{"formula": "a-Ga-Zn-O (cation ratio Ga:Zn = 2:1)", "case": "Ga atom (with a share of the trapped electrons; neighbours O at 1.88, 1.88 and 1.89 Å; nearest metal Ga at 2.39 Å; 1.35 Å from the defect) at an O vacancy (charge 0; the missing O was bonded to 3 Ga; nearest metals Ga at 1.4 Å, Ga at 1.9 Å, Ga at 2.7 Å, Zn at 3.2 Å and Ga at 3.5 Å)", "xc": "r²SCAN", "remark": "a learned potential made the glass", "change in s-orbital occupation in the atomic sphere relative to the same atom in the defect-free structure": 0.09}
{"formula": "beta-Ga2O3", "sg": "C2/m", "case": "C on O's site next to Li on Ga's site, charge +1, spin 1/2, on the Ga site with 6 O at a mean 2.00 Å and the O site with 4 Ga at a mean 2.01 Å, about Cs symmetry, nucleus: Ga with 5 O at 1.91 to 2.00 Å, 3.41 Å from the atom with the most spin, mean of 2 alike", "xc": "DD-PBE0 on HSE06 geometries", "remark": "this charge is never the stable one", "⁶⁹Ga quadrupolar coupling constant CQ [MHz]": 38.8, "Voronoi spin population of the atom [electrons]": 0.004}
{"formula": "In-site-doped InP (F-43m) with 6.1×10²⁰ Sc atoms per cm³ (3.12% of that sublattice)", "case": "periodically repeated neutral impurity, at the pure host's r2SCAN+rVV10 lattice constants, SOC not included", "xc": "HSE06 on r2SCAN geometries", "remark": "not checked against measurements", "M_rms·V_cell for dopant scattering of electrons (q = 0.93 Å⁻¹, states 0.90 eV from Ec) [eV Å³]": 88}
{"formula": "pristine TiN (100) facet", "case": "surface N atom (bonded to 5 Ti, and to Si of the adsorbate; level with the adsorbate-free surface's top heavy atom) beside the adsorbed product of the step SiH3* → SiH2* + H* (earlier: SiH3(NiPr2) dissociates at its bond to NiPr2), coverage = 0.86/nm2", "xc": "r2SCAN ΔSCF on r2SCAN+rVV10 geometries", "remark": "its lab check passed, but had no case like this; the product may have lower forms", "N 1s core-level binding energy relative to EF (calibrated against one experimental peak) [eV]": 397.51, "ΔBE(N 1s) vs. the substrate peak [eV]": 0.30, "initial-state N 1s chemical shift referenced to the substrate signal [eV]": 0.15, "final-state component of the N 1s CLS (referenced to the substrate line) [eV]": 0.15}
{"formula": "gaseous ScEt2(OH)⁺", "case": "doublet, cation of: diethyl(hydroxo)scandium", "xc": "ωB97X-D3(BJ)", "vibrational zero-point energy [eV]": 3.754}
{"formula": "bare Pd(111) surface", "case": "ordered monolayer of the phosphonic acid C12H27O3P (R-PO(OH)2 → RPO3H* + ½ H2, R = dodecyl), molecular coverage 5.09 nm⁻², 1 per periodic cell", "xc": "optB88-vdW on rev-vdW-DF2 geometries", "remark": "this kind of calculation missed its lab check; r2SCAN+rVV10's magnetism here may be an artefact; such changes were mostly too negative; noisy by about 0.05 eV", "work function change upon coating [eV]": -1.67}
{"formula": "the gas-phase dissociative electron attachment e⁻ + SbMe2(tBu) → SbMe(tBu) + CH3⁻", "xc": "PBE0-D3(BJ)//ωB97X-D3(BJ)", "remark": "not checked against measurements", "thermodynamic threshold energy at 0 K [eV]": 2.55}
{"formula": "a-In-Ga-O (cation ratio In:Ga = 1:5)", "case": "Ga atom (bonded to 4 O at 1.84 to 1.91 Å) (the higher in coupling of 2 such), quenched sample no. 8, free of defects", "xc": "HSE06 on r2SCAN geometries", "remark": "such values missed their lab check; a learned potential made the glass", "⁷¹Ga quadrupolar coupling constant C_Q [MHz]": 17.6}
{"formula": "bare Al(111)", "case": "ordered monolayer of the sulfonic acid C12H26O3S (R-SO3H → RSO3* + ½ H2, R = dodecyl), 3.63 molecules per nm², 1 per cell", "xc": "optB88-vdW on rev-vdW-DF2 geometries", "remark": "this kind of calculation missed its lab check; such changes were mostly too negative; noisy by about 0.05 eV; a thicker slab binds a little more weakly", "work function change upon coating [eV]": -1.06}
{"formula": "SiC", "sg": "P6_3mc, #186", "case": "primary knock-on carbon atom, one simulation of a 51.4 eV primary knock-on atom with 4 bonds to silicon on one of the crystallographically distinct 4H sites, supercell of 192 atoms at 0 K, launched in the [0.45 0.55 -1 0.12] direction, 26° from head-on to a bonded atom, along a line missing the carbon atom 3.0 Å ahead by 0.8 Å", "xc": "HSE06 on r2SCAN geometries", "remark": "not checked against measurements", "trajectory maximum of E_pot − E_pot(perfect crystal) [eV]": 41.95}
{"formula": "BAs", "sg": "F-43m, #216", "case": "constant hydrostatic P = −2 GPa, tension ∥ [100], other σij relaxed, σ and ε referenced to the state under P alone", "xc": "r²SCAN", "remark": "not checked against measurements", "ideal tensile strength (first maximum of the true stress) [GPa]": 49.4, "engineering tensile strain at peak stress [%]": 32.5}
{"formula": "α-cristobalite SiO2(101) with 4.9 single silanols per nm²", "case": "band of the antisymmetric C-H stretch of CH3 bonded to Si (6 modes per cell) at the reacting site after the step Hf-O-H* + SiMe3(NMe2) → Hf-O-SiMe3* + HNMe2 (earlier: HfCl4 binds at O-H and loses Cl as HCl, then H2O replaces the grafted group's Cl with OH, releasing HCl (three times)), 1.6 nm² cell", "xc": "PBEsol", "remark": "another conformer than in r2SCAN+rVV10; the product may have lower forms", "average length of the stretching bonds [Å]": 1.104}
{"formula": "reactant complex of the gas-phase protolysis TaH3Cp2 + HCl → TaH3CpCl + CpH", "case": "singlet state", "xc": "ωB97M-V//ωB97X-D3(BJ)", "remark": "not checked against measurements", "relative enthalpy at 298 K (vs. separated reactants) [kJ/mol]": -28.0}
{"formula": "2H-AlN", "case": "complex formed by Al-site Sc and N-site O, charge +1, atom: O with 3 Al at 1.91 to 1.93 Å and 1 Sc at 2.10 Å, part of the defect", "xc": "r2SCAN ΔSCF", "remark": "such values missed their lab check", "O 1s core-level shift with respect to O_N in the +1 charge state [eV]": -0.27, "initial-state contribution to the O 1s core-level shift relative to substitutional O on the N site in charge state +1 [eV]": -0.29, "final-state contribution to the O 1s core-level shift relative to O on the N site in charge state +1 [eV]": 0.02}
{"formula": "gaseous ZrHCl2", "case": "name: dichlorohydridozirconium", "xc": "binary-encounter-Bethe (BEB) theory on G0W0 levels//ωB97X-D3(BJ)", "remark": "not checked against measurements", "total ionization cross section at an incident electron energy of 10 eV [Å²]": 0.221, "total ionization cross section at an incident electron energy of 12 eV [Å²]": 0.565, "total ionization cross section at an incident electron energy of 15 eV [Å²]": 2.47, "total ionization cross section at an incident electron energy of 20 eV [Å²]": 5.60, "total ionization cross section at an incident electron energy of 30 eV [Å²]": 9.27, "total ionization cross section at an incident electron energy of 50 eV [Å²]": 11.8}
{"formula": "one Re atom on free-standing monolayer 1T-PtS2 with two S vacancies, one in each face and as close as they can be", "xc": "r2SCAN+rVV10", "remark": "not checked against measurements; may not be converged; the empty opening is metastable; a trap on the path costs more to leave", "activation energy for penetration of the sheet from the site where it lands [eV]": 0.79}
{"formula": "Ge vacancy near the interface of pseudomorphic Si on Si0.75Ge0.25(001)", "case": "7.5 Å into Si0.75Ge0.25 from interface 1, local environment 2 Ge + 2 Si", "xc": "HSE06", "remark": "one site in one model", "net spin polarization N↑ − N↓ in charge state -1 [Bohr magnetons]": 1, "shortest Ge···Ge separation across the vacancy, charge state -1 [Å]": 3.38, "maximum on-site spin moment from Hirshfeld partitioning, on Ge, charge state -1 [Bohr magnetons]": 0.25}
{"formula": "clean Ta(110)", "case": "reaction NH2* → NH* + H* (ligand's decomposition on a metal; following NH3 → NH2* + H), in-plane supercell area 1.23 nm²", "xc": "transition-state theory on RPBE//r2SCAN+rVV10", "remark": "not checked against measurements", "log10 k (k in s⁻¹) at 100 °C": 10.7, "log10 k (k in s⁻¹) at 200 °C": 11.0, "log10 k (k in s⁻¹) at 300 °C": 11.2, "log10 k (k in s⁻¹) at 400 °C": 11.3}
{"formula": "WSi2", "sg": "I4/mmm", "case": "free-standing 3.12 nm thick (001) film, 24 atomic layers, both faces Si-terminated and cut 1.29 Å above the next W layer", "xc": "PBEsol on rescaled r2SCAN geometries", "remark": "this method missed its lab check on elements' work functions", "workfunction ϕ [eV]": 4.53}
{"formula": "O interstitial in amorphous In-Zn-O (In:Zn = 2:1)", "case": "at a site where it rests at charge 0 as a peroxide ion, with O bonded to In at 2.16 Å, In at 2.36 Å, In at 2.43 Å, In at 2.57 Å, and O bonded to In at 2.20 Å, In at 2.31 Å, Fermi level at the conduction band minimum, against ½O2", "xc": "HSE06 (relaxed in HSE06)", "remark": "a learned potential made the glass; not checked against measurements, and a related check on crystals missed; one site in one model; a lower form of another sort isn't counted", "energy of formation for charge state -1 [eV]": 0.77}
{"formula": "β-Si3N4", "case": "complex formed by Si-site Hf and Si-site C, net spin moment: 0 μB for charge -2, 1 μB for charge -3", "xc": "HSE06", "remark": "it has rearranged away from the named sites", "ΔQ (-2/-3) [amu^½ Å]": 1.26, "ΔR_max between charge states -2 and -3 [Å]": 0.14}
{"formula": "AlH2(iPr-amd) adsorbed on Al/Cu-terminated θ-CuAl2(101)", "case": "iPr-amd: N,N'-diisopropylacetamidinate", "xc": "optB88-vdW//rev-vdW-DF2", "remark": "the same calculation in rev-vdW-DF2 missed its lab check on binding energies", "Gibbs adsorption energy within the harmonic approximation at 200 °C and 10 Pa [eV]": 0.09, "Gibbs adsorption energy within the harmonic approximation at 300 °C and 10 Pa [eV]": 0.40, "Gibbs adsorption energy within the harmonic approximation at 400 °C and 10 Pa [eV]": 0.70}
{"formula": "p(2×2)-reconstructed Si(100) (initially bare, buckled dimers) after an uptake of 10.2 Cl atoms nm⁻²", "case": "one impact of a neutral 25 eV Xe atom, vertical incidence, aimed 0.1 Å from the highest Si, line passing 1.85 Å from an Cl at z = +1.0 Å and 0.10 Å from an Si at z = 0 (z up from the top), slab 0 K, depth below the host's top atom, negative above", "xc": "r2SCAN molecular dynamics", "remark": "one trajectory, not a mean", "increase in potential energy at t = 531.8 fs [eV]": 9.73, "increase in potential energy at t = 573.8 fs [eV]": 8.51}
{"formula": "aqueous B(OH)2-OSi(OH)3 + H2O reaction (B-O cleavage, borosilicate glass cluster model)", "case": "pure water, 4 explicit water molecules added, via the associative pathway", "xc": "r2SCAN-D4/SMD//B3LYP-D4", "remark": "this method missed its lab check", "Gibbs free energy of the reactant complex relative to the separated reactants at 25 °C [kJ/mol]": 1.3, "relative Gibbs energy of TS1 (B-O formation, 25 °C, separated reactants taken as zero) [kJ/mol]": 30.4, "free energy of intermediate 1 (adduct) at 25 °C with respect to the separated reactants [kJ/mol]": 20.4, "free energy of intermediate 2 (an adduct) with respect to the isolated reactants at 25 °C [kJ/mol]": 36.6, "TS3 free energy relative to infinitely separated reactants (B–O scission with 2 H transfers, T = 25 °C) [kJ/mol]": 41.7, "G_rel of the product complex (25 °C, reference: infinitely separated reactants) [kJ/mol]": 5.9}